Q: What does SCAN give for ReC$_2$ (P6$_3$/mmc) (remark: doubtful: it includes the strain energy of another functional's geometry)?
A: The energy of formation is 1.46 eV/atom.

Q: What does PET-OMAD-S (machine-learned potential) give for MgSn5As4 (P-42m)?
A: The energy of formation is 0.12 eV/atom.

Q: What does LDA give for AuScHf2O6 (Pmm2) (remark: doubtful: it includes the strain energy of another functional's geometry)?
A: The energy of formation is -2.98 eV/atom.

Q: What does vdW-DF2 give for Ga4Sb3Bi (Cc)?
A: The energy of formation is -0.12 eV/atom.

Q: What does LDA give for Ta2Mo2Se7Te (P3m1) (remark: doubtful: it includes the strain energy of another functional's geometry)?
A: The energy of formation is -0.70 eV/atom.

Q: What does SevenNet-0 (machine-learned potential) give for Sr2InNbO6 (P4/mmm)?
A: The energy of formation is -2.52 eV/atom.

Task: estimate the PBE result for β-AgBiSe$_2$.
Answer: energy of formation -0.26 eV/atom
As measured, AgBiSe2 (P-3m1) has a formation enthalpy of -94.1 kJ/mol (298 K, EMF).

Task: estimate the MACE-MPA-0 (machine-learned potential) result for FeCo$_3$B$_4$ (Cm).
Answer: energy of formation -0.34 eV/atom

Q: What does PBEsol give for ZnIn$_2$Se$_4$ (Aem2)?
A: The energy of formation is -0.56 eV/atom.

Task: estimate the PBE+D3(BJ) result for VReSe$_4$ (P-6m2).
Answer: energy of formation -0.42 eV/atom

Q: What does r2SCAN give for LuTaO$_4$ (P-4m2) (remark: doubtful: it includes the strain energy of another functional's geometry)?
A: The energy of formation is -3.45 eV/atom.

Task: estimate the SevenNet-l3i5 (machine-learned potential) result for TiSi$_3$C$_3$Sn (P3m1) (remark: doubtful: it includes the strain energy of another functional's geometry).
Answer: energy of formation 0.07 eV/atom

Q: What does PBEsol give for ZnSb2TiS6 (R3)?
A: The energy of formation is -0.63 eV/atom.

Task: estimate the MACE-MPA-0 (machine-learned potential) result for Cu2SnO4 (Fd-3m).
Answer: energy of formation -0.98 eV/atom

Task: estimate the PBE result for scrutinyite-type SnO$_2$.
Answer: energy of formation -1.59 eV/atom
When SnO2 (P42/mnm) is measured, the formation enthalpy is -580.8 kJ/mol (298 K, combustion calorimetry).

Q: What does LDA give for Zn$_4$SnSiO$_8$ (I-4)?
A: The energy of formation is -1.97 eV/atom.